transition-state theory on ωB97M-V//r²SCAN+rVV10 gives the reaction O-H* + Ru(tmm)(CO)3 → O-Ru(CO)3(tmm·H)* (Ru(tmm)(CO)3 = tricarbonyl(trimethylenemethane)ruthenium) at a full inhibitor layer of (dimethylamino)trimethylsilane (bound by SiMe3(NMe2) + H* → SiC3H9* + C2H7N; 0.7 per nm²) on methylated amorphous SiO₂ as a model for SiOCH, with 2.8 Si–CH₃ nm⁻² and 1.4 OH nm⁻² (1.45 nm² cell, gas at 10 Pa) (remark: not checked against measurements; one patch of a glass that a learned potential made; the slab may have a lower form; with estimated vibrations) a decadic logarithm of the rate coefficient in s⁻¹ for reaction out of the adsorbed state at 250 °C of -6.0.